{"formula": "Ca2PbSnTe4", "sg": "R-3m", "xc": "HSE06", "calculated bandgap [eV]": 1.73}
{"formula": "HfNiAs", "sg": "R3m", "xc": "r2SCAN", "formation energy per atom [eV per atom]": -0.84}